DFT results

HSE run on cubic diamond (C), complex of a substitutional sulfur dopant and a substitutional sulfur dopant, charge +1, spin 1/2, about C2h symmetry, nucleus: C with 3 C at 1.47 to 1.55 Å and 1 S at 1.67 Å, 1.67 Å from the atom with the most spin, mean of 2 alike finished: isotropic ¹³C hyperfine coupling constant = -4.93 MHz, dipolar ¹³C hyperfine coupling constant T (A∥ = a_iso + 2T) = -0.88 MHz, N↑ − N↓ in the atom's Voronoi cell = 0.004 electrons, s-projected spin magnetization within the atom's PAW sphere = -0.001 electrons